Computed values

1. reaction 6 Al(C2H5)3(g) + 1/2 [ScCl3]2(g) → Al3Sc(s) + 3 Al(C2H5)2Cl(g) + 12 C2H4(g) + 6 H2(g): r2SCAN+rVV10//rev-vdW-DF2 (remark: this method missed its lab check, putting depositions too far uphill) free energy change of the reaction at 300 °C, 1 bar of each gas -0.47 eV
2. Ni(PF3)4(g) + SiH4(g) → NiSi(s) + 4 PF3(g) + 2 H2(g): r2SCAN+rVV10//rev-vdW-DF2 (remark: this method missed its lab check, putting depositions too far uphill) free energy change of the reaction at 200 °C, 1 bar of each gas -1.58 eV, free energy change of the reaction at 300 °C, 1 bar of each gas -2.15 eV, free energy change of the reaction at 400 °C, 1 bar of each gas -2.72 eV